According to harmonic transition-state theory on RPBE//rev-vdW-DF2, the reaction SiH$_{4}$* + Cl* → SiH$_{3}$* + HCl* on Si/Ti-terminated C54-TiSi$_{2}$(131) (axes a < b < c) (remark: the path's real top is probably higher; probably too high; only an estimate, as no saddle converged; a reactant or product has no intact minimum) has a log10 of the forward rate constant in s⁻¹ (200 °C, per site at unit coverages) of -5.1, a log10 of the forward rate constant in s⁻¹ (300 °C, per site at unit coverages) of -1.6 and a log10 of the forward rate constant in s⁻¹ (400 °C, per site at unit coverages) of 0.8.

At the RPBE//r2SCAN+rVV10 level, the etch step (*NH)(*O)2SiF + HF(g) + NH3(g) → (*O)2SiF2···*NH2 + NH3(g) (HF adding across the Si-N back bond, with NH3 as the proton's relay; NH in place of one of the site's O neighbours) on α-cristobalite SiO2(101) with 4.9 single silanols per nm² (1.63 nm² cell) (remark: not checked against measurements; a proton is already shared or passed in the adsorbed state) shows a co-adsorption energy of both molecules before reaction (negative if bound) of -0.81 eV.

According to PBEsol ΔSCF on HSE06 geometries, a Ga atom (bonded to 1 F at 1.77 Å and 3 N at 1.93 to 1.96 Å; bonded to the added F; 0.8 Å into the GaN from the interface at the Ga face (0001) of GaN) at an O vacancy with added 2 F (charge 0; 0.9 Å into the amorphous SiO2 from the interface at the Ga face (0001) of GaN) in a stack of SiO$_{2}$ on polar GaN surfaces (remark: atoms' shifts narrowly missed their lab check; one small model of the interface) has a core-level Ga 2p binding-energy shift (relative to the same atom without the defect) of -0.69 eV, an initial-state part of the Ga 2p shift (relative to the same atom without the defect) of -0.91 eV and a final-state (screening) part of the Ga 2p shift (relative to the same atom without the defect) of 0.22 eV.

At the r2SCAN molecular dynamics level, the recoil ejection of SiCl from the surface of H/Si(100)-(2×1) (1 H per dimer atom, then H → Cl at 1.7 nm⁻²) (1.18 nm² cell, 0 K, one simulation of a 10.16 eV kick along the outward normal to the whole SiCl unit, which is anchored by 3 Si-Si bonds and whose Si sits 1.95 Å below the top atom) shows a gain in potential energy (at 115.71 fs) of 8.09 eV and a gain in potential energy (at 150.91 fs) of 8.21 eV.

At the r2SCAN+rVV10 level, a 3-atom Pd cluster on β-Si$_{3}$N$_{4}$(10-10) with 4.5 NH$_{2}$ and 4.5 NH per nm² (most favorable lying-down configuration) (remark: the flat form isn't level) shows a shortest Pd-Pd distance within the cluster of 2.55 Å, a shortest distance to a surface H atom of 2.18 Å, a net Bader charge on the cluster of -0.18 e, a net Hirshfeld spin moment on the cluster of 1.7 μB and an adhesion energy against the free cluster frozen in this shape (positive if bound) of 3.11 eV.

At the ωB97X-D3(BJ) level, gaseous ScH(NMe2)2⁺ (doublet, cation of: bis(dimethylamido)hydridoscandium) shows a Hirshfeld charge on the Sc atom of 0.79 e, a Hirshfeld charge on the lone H on the central Sc of -0.22 e, a least positive Hirshfeld charge on one dimethylamido ligand of 0.00 e, a most positive Hirshfeld charge on one dimethylamido ligand of 0.43 e, a Hirshfeld spin population on the Sc atom of 0.04 and a Hirshfeld spin population on the lone H on the central Sc of 0.00.

According to r2SCAN, an extra Rh atom in densified amorphous SiO2 (charge +1, mean over cells) (remark: not checked against measurements; the glass is a bond-switching model) has a barrier to migrate 10 Å from its lowest site of 1.04 eV.

According to r2SCAN+rVV10, polar orthorhombic (Pca21) HfO2 with Y on 6.25% of the cation sites and Nb on 6.25% of the cation sites ((001) film at 0% biaxial strain, one quasi-random Hf28Y2Nb2O64 cell, uniform polarization reversal through the tetragonal structure) has a volume per cation site (at the transition state) of 33.38 Å³ and a calculated band gap (at the transition state) of 3.68 eV.

According to r2SCAN+rVV10 on r2SCAN geometries, an extra Sr atom in porous organosilicate glass (SiCOH) with two methyl groups to three Si (defect charge +2, ensemble average over cells) (remark: not checked against measurements; the glass is a bond-switching model) has a barrier to migrate 10 Å from its lowest site of 1.38 eV.

According to r2SCAN, a Zn atom (with a share of the trapped electrons; neighbours O at 1.99, 2.05 and 2.17 Å; nearest metal Zn at 2.42 Å; 4.03 Å from the defect) at interstitial H (charge -1; as a hydroxyl; nearest metals Zn at 2.5 Å, Zn at 2.5 Å, Zn at 3.3 Å, Zn at 3.4 Å and Zn at 3.6 Å) in amorphous GaZnO_x (Ga/Zn = 1/5) (remark: such values missed their lab check; a learned potential made the glass; it may ionize in a larger cell; metals trap two of the electrons, and in HSE06 such forms are almost never as stable as charge +1) has a quadrupole coupling C_Q of ⁶⁷Zn of -19.2 MHz and a field-gradient asymmetry η of 0.56.

At the LC-ωPBE-D3(BJ)/SMD//B3LYP-D4 level, the aqueous reaction SiF$_{3}$-N(SiH$_{3}$)$_{2}$ + OH⁻ (Si–N scission, SiN_x cluster model) (cluster-continuum, 1 added explicit waters, etchant at 1 M, addition–elimination via an adduct) (remark: this method missed its lab check; no saddle was found, so a constrained structure stands in for it; with so few waters the separated reactants lie too high, so the etchant seems too reactive) shows a Gibbs energy of the first transition state relative to the separated reactants (Si-O forms and H transfer, 25 °C) of 31.8 kJ/mol.

According to PBEsol with a finer k-mesh on r2SCAN+rVV10 geometries, ferroelectric orthorhombic (Pca2_1) Hf$_{0.5}$Zr$_{0.5}$O$_{2}$(111) sandwiched between short-circuited Ir(111) electrodes (6 cation planes thick, ordered alloy, fcc Ir strained to fit the film, abrupt single-domain model, polarization counted from cubic fluorite, polarized from bottom to top, with one O vacancy just above cation plane 5 from the bottom (by its place in the cubic fluorite), on a site that is fourfold in the bulk, one per 45 Å², neutral cell) (remark: not checked against measurements) has a vacancy formation energy (relative to O2 at 0 K, uncorrected) of 5.32 eV.

At the LAK on r2SCAN geometries level, an O atom (bonded to 4 Ga at 1.97 to 2.06 Å) in amorphous InGaO_x (In/Ga = 1/2) (non-defective cell, melt-quench realization 5) (remark: such values missed their lab check; a learned potential made the glass) shows a quadrupole coupling C_Q of ¹⁷O of 2.11 MHz.

According to r2SCAN, a Zn atom (bonded to 4 O; to 5 O without the defect; 3.57 Å from the defect) at interstitial H (charge -1; as H on metal; nearest metals Zn at 1.7 Å, Zn at 1.7 Å, Zn at 1.9 Å, Zn at 3.1 Å and Zn at 3.2 Å) in amorphous InZnO_x (In/Zn = 1/5) (remark: not checked against measurements; a learned potential made the glass; usually not the lowest form at this charge; without the cell's charged background, about 0.2 eV higher per unit of positive charge; with the core hole its sign may differ) has an initial-state Zn 1s binding-energy shift (relative to its element's mean in the defect-free film) of 0.39 eV and an initial-state Zn 1s binding-energy shift (relative to the same atom without the defect) of 0.11 eV.

At the r2SCAN+rVV10 level, polar orthorhombic ZrO$_{2}$ (space group Pca2_1) with 12.5% of the cations replaced by Sc and 6.25% by Mo (stress-free, Zr$_{26}$Sc$_{4}$Mo$_{2}$O$_{64}$ SQS supercell, one configuration) (remark: not checked against measurements) shows a lattice constant a of 5.272 Å, a lattice constant b of 5.043 Å and a lattice constant c of 5.070 Å.

According to ωB97M-V/SMD//B3LYP-D4, the reaction of H$_{3}$PO$_{4}$ with the germanium silicate model compound GeF$_{3}$-OSi(OH)$_{3}$ to break the Ge–O bond under aqueous conditions (3 additional explicit H₂O, etchant at 1 mol L⁻¹, alternative pathway (associative) rather than the lowest found) (remark: this method missed its lab check; rough, as a constrained structure stands in for a saddle) has a Gibbs energy barrier at 25 °C (largest rise from the reactants or any minimum reached first) of 54.5 kJ/mol.